First-principles data

According to r2SCAN+rVV10, a surface O atom (bonded to 2 Zr, and to Zr of the adsorbate; 0.3 Å below the adsorbate-free surface's top heavy atom) beside the adsorbed product of the step O-H* + O-Zr(C5H5)(NMe2)2* → (O)2Zr(C5H5)(NMe2)* + HNMe2 (earlier: ZrCp(NMe2)3 binds at O-H and loses NMe2 as HNMe2) on hydroxylated monoclinic ZrO2(-111), with 4.5 bridging OH per nm² (coverage 0.75 per nm²) (remark: the product may have lower forms) has a shortest O–Zr bond of 2.11 Å, a longest O–Zr bond of 2.25 Å and a bond length between surface O and adsorbate Zr of 2.00 Å.